First-principles data

We ran HISS + transition-state theory with a kT/h prefactor on a Si DB backed by three C atoms near the 4H-SiC(11$\bar{2}$0)/SiO$_2$ interface (0.8 Å into the 4H-SiC from interface 1, total charge 0, reaction: Si-H + H2O → Si-OH + H2) (remark: one path at one site in one model; more than one step, with one saddle converged; the reactants have a lower arrangement; not checked against measurements) and found that its log10 k$_f$ (k$_f$ in s⁻¹, ZPE-corrected) at 125 °C is -7.4 and its log10 k$_f$ (k$_f$ in s⁻¹, ZPE-corrected) at 400 °C is 1.1. We ran HISS + transition-state theory with a kT/h prefactor on a near-interface dangling-bond defect on a Si atom bonded to three O atoms, in SiO$_2$ on (001) silicon (model 4) (3.3 Å into the amorphous SiO2 from interface 1, total charge +1, reaction: Si-H + H on an anion → bare Si + H2) (remark: one path at one site in one model; the same calculation in HSE06 missed its lab check) and found that its log10 k$_f$ (k$_f$ in s⁻¹, ZPE-corrected) at 125 °C is 0.6, its log10 k$_f$ (k$_f$ in s⁻¹, ZPE-corrected) at 400 °C is 5.8, its common logarithm of the zero-point-corrected back-reaction rate in s⁻¹ at 125 °C is 9.4 and its common logarithm of the zero-point-corrected back-reaction rate in s⁻¹ at 400 °C is 11.1. When a threefold-coordinated Ge with two Si and one Ge neighbours and an unpaired dangling bond, near SiO$_2$ on relaxed Si$_{0.25}$Ge$_{0.75}$(001) (0.9 Å into the Si0.25Ge0.75 from interface 1, total charge -1, reaction: Ge-H + H in a bond of the channel → bare Ge + H2) is calculated with HSE06 + transition-state theory with a kT/h prefactor (remark: one path at one site in one model; the bonds that change differ from those named; this method missed its lab check), the log10 k$_f$ (k$_f$ in s⁻¹, ZPE-corrected) at 125 °C is 7.9, the log10 k$_f$ (k$_f$ in s⁻¹, ZPE-corrected) at 400 °C is 10.2, the common logarithm of the zero-point-corrected back-reaction rate in s⁻¹ at 125 °C is 1.9 and the common logarithm of the zero-point-corrected back-reaction rate in s⁻¹ at 400 °C is 6.6. When a Si dangling bond (backed by two Si and one Ge, a centre of the Pb family) near the interface of SiO2 on Si0.75Ge0.25(001) strained to Si (0.9 Å into the Si0.75Ge0.25 from interface 1, total charge 0, reaction: Si• + H2S → Si-SH + H) is calculated with HISS + transition-state theory with a kT/h prefactor (remark: one path at one site in one model; the bonds that change differ from those named; the released atom ends up bonded, not free; an end point may not be fully relaxed; not checked against measurements), the log10 k$_f$ (k$_f$ in s⁻¹, ZPE-corrected) at 125 °C is 7.2, the log10 k$_f$ (k$_f$ in s⁻¹, ZPE-corrected) at 400 °C is 9.8, the common logarithm of the zero-point-corrected back-reaction rate in s⁻¹ at 125 °C is 0.8 and the common logarithm of the zero-point-corrected back-reaction rate in s⁻¹ at 400 °C is 6.0. When a regular Si-Si bond site in the near-interface region of SiO$_2$ on (001)-oriented Si$_{0.5}$Ge$_{0.5}$ pseudomorphically strained to Si (1.6 Å into the Si0.5Ge0.5 from interface 1, total charge 0, reaction: Si-Si + HCl → Si-Cl + H-Si) is calculated with RPBE + transition-state theory with a kT/h prefactor (remark: one path at one site in one model; more than one step, with one saddle converged; not checked against measurements), the log10 k$_f$ (k$_f$ in s⁻¹, ZPE-corrected) at 125 °C is -2.7, the log10 k$_f$ (k$_f$ in s⁻¹, ZPE-corrected) at 400 °C is 3.9, the common logarithm of the zero-point-corrected back-reaction rate in s⁻¹ at 125 °C is 5.8 and the common logarithm of the zero-point-corrected back-reaction rate in s⁻¹ at 400 °C is 8.9.